First-principles data

DFT-r2SCAN predicts that the (10-14) facet of Hf1 N2 Y1 in R-3m has an electron work function of 1.61 eV.